DFT (r2SCAN) predicts that an O atom (bonded to 1 In, 1 Ga and 2 Zn; 3.39 Å from the defect) at an O vacancy holding two H (charge +2; as one H on metal and a hydroxyl; the missing O was bonded to 1 In and 2 Ga; nearest metals Ga at 1.9 Å, Ga at 2.1 Å, In at 2.3 Å, Zn at 2.9 Å and Zn at 3.1 Å) in amorphous InGaZnO4 (a-InGaZnO4) (remark: not checked against measurements; a learned potential made the glass; includes a lasting rearrangement of the glass; without the cell's charged background, about 0.2 eV higher per unit of positive charge; with the core hole its sign may differ) has an initial-state contribution to the O 1s binding energy shift from the average over O atoms in the defect-free film of 0.02 eV and an initial-state chemical shift of the O 1s XPS binding energy from the same atom's defect-free value of -0.15 eV.